r2SCAN gives InAl6P7 in Imm2 a calculated smallest direct gap of 1.683 eV.
HISS gives Au2 Cu1 Fr1 S2 in C2/m, no. 12 a calculated smallest direct gap of 3.034 eV.
HSE06 predicts that Au1 Ba2 Br1 O2 in R-3m, no. 166 has a calculated smallest direct gap of 3.535 eV.
HSE06 gives Ca1 Ge4 O9 in C2, no. 5 (ε_biax = +0.5% in the (010) plane) a calculated smallest direct gap of 5.151 eV.
DD-PBE0 predicts that brownmillerite-type Sr2In2O5 (ε_biax = -1.2% in the (100) plane) has a calculated smallest direct gap of 3.063 eV.
HISS gives MgB2C2 in Pnnm a calculated smallest direct gap of 3.086 eV.
PBEsol predicts that Br1 N3 Sr1 in P2_1/m, no. 11 (fixed SrN3Cl cell) has a calculated smallest direct gap of 3.644 eV.
DD-r2SCANH gives Cs1 H1 Sn1 in Ama2, no. 40 (shear strain of +2.25% between the [010] and [100] directions) a calculated smallest direct gap of 1.476 eV.
LAK predicts that Bi4Te3O4 in Amm2 (on the lattice of Bi4Se3O4) (remark: doubtful: the gap is so narrow that the bands may be crossed or inverted) has a calculated smallest direct gap of 0.527 eV.
B1WC predicts that BiSbAlS4Br in Cm (-2.4% biaxial strain in the (001) plane) has a calculated smallest direct gap of 2.470 eV.
B3PW91 predicts that As3 Ga6 P2 Sb1 in P-4m2, no. 115 has a calculated smallest direct gap of 1.546 eV.
LDA+U predicts that Cu2 In1 O4 Sc1 in P2/m, no. 10 has a calculated smallest direct gap of 1.948 eV.